First-principles data

At the r2SCAN+rVV10 on rescaled r2SCAN geometries level, S trapped at a vacancy of Nb in NbAl3 (I4/mmm) (S next to 8 Al, including the vacancy's formation, S taken from S2 gas, removed Nb referred to the pure element) (remark: not checked against measurements) shows a solution energy (without zero-point energy) of 1.69 eV and a solution energy (with zero-point energy from r2SCAN) of 1.71 eV.

According to PBEsol on r2SCAN geometries, an iron interstitial in Ti2AlC (P6_3/mmc) (remark: not checked against measurements) has a solution energy (against bulk Fe) of 1.28 eV.

According to optB86b-vdW on r2SCAN geometries, a cadmium interstitial in Ti2N (P4_2/mnm) (remark: not checked against measurements) has a solution energy (against bulk Cd) of 5.99 eV.

At the RPBE on r2SCAN geometries level, an extra Y atom in amorphous Ta50C25N25 (relaxed from the largest voids, mean over sites) (remark: not checked against measurements; a learned potential made the glass; an estimate, as the glass settled further at some sites) shows a solution energy (against bulk Y) of -0.28 eV.